Q: What does r2SCAN give for an O atom (bonded to 1 Ga and 2 Zn; 2.67 Å from the defect) at an O vacancy (charge +2; the missing O was bonded to 1 Ga and 2 Zn; nearest metals Zn at 2.3 Å, Zn at 2.6 Å, Ga at 2.9 Å, Zn at 3.1 Å and Zn at 3.1 Å) in amorphous ternary oxide containing gallium and zinc in a mole ratio of 1 to 2 (remark: such values missed their lab check; a learned potential made the glass)?
A: The ¹⁷O quadrupole coupling constant (C_Q) is -4.49 MHz and the EFG tensor asymmetry is 0.66.

Q: What does r2SCAN give for an O atom (bonded to 1 In and 2 Ga; 2.74 Å from the defect) at interstitial H (charge +1; as a hydroxyl; nearest metals Ga at 2.4 Å, In at 2.6 Å, Ga at 2.7 Å, Ga at 2.9 Å and Ga at 3.0 Å) in amorphous ternary oxide containing indium and gallium in a mole ratio of 1 to 5 (remark: such values missed their lab check; a learned potential made the glass)?
A: The ¹⁷O quadrupole coupling constant (C_Q) is 5.19 MHz and the EFG tensor asymmetry is 0.34.

Task: estimate the LAK on r²SCAN geometries result for an O atom (neighbours Zn at 1.91 Å (which has 4 O), Zn at 1.93 Å (4 O), Zn at 1.96 Å (4 O); 3.11 Å from the defect) at an O vacancy (charge +2; the missing O was bonded to 2 In and 2 Zn; nearest metals Zn at 1.8 Å, In at 2.6 Å, Zn at 2.6 Å, In at 2.7 Å and In at 3.4 Å) in a-InGaZnO (In:Ga:Zn = 2:1:3) (remark: such values missed their lab check; a learned potential made the glass; includes a lasting rearrangement of the glass).
Answer: ¹⁷O quadrupole coupling constant (C_Q) 2.09 MHz and EFG tensor asymmetry 0.48

Task: estimate the r2SCAN result for an O atom (bonded to 3 In; to 4 In without the defect; 2.84 Å from the defect) at an O vacancy with one H 3.8 Å away (charge -1; as H on metal; the missing O was bonded to 3 In; the metals nearest to the vacant site are In at 1.8 Å, In at 1.9 Å, In at 2.2 Å, In at 3.5 Å and In at 3.5 Å) in amorphous In2O3 (remark: such values missed their lab check; a learned potential made the glass; it may ionize in a larger cell; metals trap two of the electrons, and in HSE06 such forms are almost never as stable as charge +1).
Answer: ¹⁷O quadrupole coupling constant (C_Q) 4.92 MHz and EFG tensor asymmetry 0.64

Q: What does HSE06 on r²SCAN geometries give for an O atom (bonded to 5 In at 2.21 to 2.55 Å) in amorphous ternary oxide containing indium and gallium in a mole ratio of 1 to 1 (defect-free quenched configuration #5) (remark: such values missed their lab check; a learned potential made the glass)?
A: The ¹⁷O quadrupole coupling constant (C_Q) is 1.89 MHz.

Task: estimate the r2SCAN result for an O atom (bonded to 1 In and 3 Zn at 1.94 to 2.13 Å) in amorphous ternary oxide containing indium and zinc in a mole ratio of 1 to 2 (defect-free quenched configuration #3) (remark: such values missed their lab check; a learned potential made the glass).
Answer: ¹⁷O quadrupole coupling constant (C_Q) -1.29 MHz and EFG tensor asymmetry 0.63

Q: What does LAK on r²SCAN geometries give for an O atom (bonded to 3 Ga; 3.55 Å from the defect) at interstitial H (charge +1; as a hydroxyl; nearest metals Ga at 2.3 Å, Zn at 2.4 Å, Ga at 2.5 Å, Ga at 2.5 Å and Zn at 2.6 Å) in amorphous ternary oxide containing gallium and zinc in a mole ratio of 2 to 1 (remark: such values missed their lab check; a learned potential made the glass)?
A: The ¹⁷O quadrupole coupling constant (C_Q) is 5.82 MHz.

Q: What does HSE06 on r²SCAN geometries give for an O atom (bonded to 1 In, 1 Ga and 1 Zn at 1.84 to 2.12 Å) (the lower in coupling of 2 such) in a-InGaZnO (In:Ga:Zn = 1:3:6) (defect-free quenched configuration #5) (remark: such values missed their lab check; a learned potential made the glass)?
A: The ¹⁷O quadrupole coupling constant (C_Q) is 5.14 MHz.

Q: What does HSE06 on r²SCAN geometries give for an O atom (bonded to 3 In and 1 Zn; 2.72 Å from the defect) at an O vacancy holding one H (charge -1; as H on metal; the missing O was bonded to 1 In and 3 Zn; nearest metals Zn at 1.3 Å, In at 2.0 Å, Zn at 2.1 Å, Zn at 2.3 Å and Zn at 3.1 Å) in amorphous ternary oxide containing indium and zinc in a mole ratio of 1 to 3 (remark: such values missed their lab check; a learned potential made the glass; it may ionize in a larger cell; metals trap two of the electrons, and in HSE06 such forms are almost never as stable as charge +1)?
A: The ¹⁷O quadrupole coupling constant (C_Q) is 1.74 MHz.

Q: What does r2SCAN give for an O atom (bonded to 3 In and 1 Zn; 3.98 Å from the defect) at interstitial H (charge +1; as a hydroxyl; nearest metals Zn at 2.4 Å, Zn at 2.6 Å, Zn at 2.8 Å, Ga at 2.9 Å and In at 3.0 Å) in a-InGaZnO (In:Ga:Zn = 1:1:2) (remark: such values missed their lab check; a learned potential made the glass; includes a lasting rearrangement of the glass)?
A: The ¹⁷O quadrupole coupling constant (C_Q) is 1.80 MHz and the EFG tensor asymmetry is 0.47.

Q: What does HSE06 on r²SCAN geometries give for an O atom (bonded to 1 In, 1 Ga and 2 Zn; 3.52 Å from the defect) at an O vacancy with one H 2.3 Å away (charge +1; as H on metal; the missing O was bonded to 1 In, 1 Ga and 1 Zn; the metals nearest to the vacant site are In at 2.1 Å, Zn at 2.4 Å, Ga at 3.3 Å, In at 3.5 Å and Zn at 3.7 Å) in amorphous InGaZnO4 of low density (5.24 g/cm³) (remark: such values missed their lab check; a learned potential made the glass; includes a lasting rearrangement of the glass)?
A: The ¹⁷O quadrupole coupling constant (C_Q) is 2.73 MHz.

Q: What does r2SCAN give for an O atom (bonded to 3 Ga and 1 Zn at 1.85 to 2.40 Å) in amorphous ternary oxide containing gallium and zinc in a mole ratio of 5 to 1 (defect-free quenched configuration #3) (remark: such values missed their lab check; a learned potential made the glass)?
A: The ¹⁷O quadrupole coupling constant (C_Q) is 3.70 MHz and the EFG tensor asymmetry is 0.57.

Q: What does HSE06 on r²SCAN geometries give for an O atom (bonded to 2 In and 1 Ga at 1.82 to 2.15 Å) in amorphous In-Ga-Zn oxide (In:Ga:Zn = 3:2:1) (defect-free, quenched sample 5) (remark: such values missed their lab check; a learned potential made the glass)?
A: The ¹⁷O quadrupole coupling constant (C_Q) is 3.85 MHz.

Task: estimate the LAK on r²SCAN geometries result for an O atom (bonded to 2 In and 1 Ga; 3.37 Å from the defect) at an O vacancy holding one H (charge -1; as H on metal; the missing O was bonded to 2 In and 2 Ga; nearest metals In at 1.8 Å, Ga at 2.0 Å, In at 2.1 Å, Ga at 2.5 Å and Ga at 3.7 Å) in amorphous In-Ga oxide (In:Ga = 1:2) (remark: such values missed their lab check; a learned potential made the glass; metals trap two of the electrons, and in HSE06 such forms are almost never as stable as charge +1).
Answer: ¹⁷O quadrupole coupling constant (C_Q) 4.07 MHz

Task: estimate the r2SCAN result for an O atom (bonded to 2 In and 1 Zn; 3.45 Å from the defect) at an O vacancy (charge 0; the missing O was bonded to 2 In and 2 Zn; nearest metals Zn at 1.6 Å, Zn at 1.8 Å, In at 1.8 Å, In at 2.5 Å and Zn at 3.7 Å) in amorphous In-Ga-Zn oxide (In:Ga:Zn = 3:1:1) (remark: such values missed their lab check; a learned potential made the glass).
Answer: ¹⁷O quadrupole coupling constant (C_Q) 4.39 MHz and EFG tensor asymmetry 0.46

Task: estimate the LAK on r²SCAN geometries result for an O atom (bonded to 1 In, 1 Ga and 1 Zn; 3.40 Å from the defect) at an O vacancy (charge 0; the missing O was bonded to 1 In and 2 Ga; nearest metals Ga at 1.4 Å, Ga at 1.5 Å, In at 3.3 Å, In at 3.4 Å and Ga at 3.5 Å) in a-InGaZnO (In:Ga:Zn = 1:2:1) (remark: such values missed their lab check; a learned potential made the glass; includes a lasting rearrangement of the glass).
Answer: ¹⁷O quadrupole coupling constant (C_Q) 3.33 MHz